Simulation summary

TiPd2Zn (space group Fm-3m) / PET-OMAD-S (machine-learned potential) / cell volume per atom 14 Å3/atom
ordered CdS₀.₅Se₀.₅ (space group P4̄m2), P4̄m2 configuration, 67% heteroatomic pairs / r2SCAN / cell volume per atom 27 Å3/atom
In₂GaP₃ (space group I4̄m2), -3% (110) biaxial strain / PET-MAD-S 1.6 (machine-learned potential) / cell volume per atom 23 Å3/atom
ZrTaWN₃ (space group P3m1), pressure: 10 GPa / PBEsol / cell volume per atom 10 Å3/atom
Mg₆Zn₂CN (space group P4/mmm), -1.6% (100) biaxial strain / PBE / cell volume per atom 16 Å3/atom
YMg₃Si₂ (space group P6/mmm), pressure: 1.5 GPa / PBEsol / cell volume per atom 20 Å3/atom
ordered Sn₀.₅Si₀.₁₂₅Ge₀.₃₇₅ (space group Cm) / PW91 / cell volume per atom 30 Å3/atom
RuNiCu (space group I4mm), uniaxial [100] strain of +1% / PET-MAD-S 1.6 (machine-learned potential) / cell volume per atom 12 Å3/atom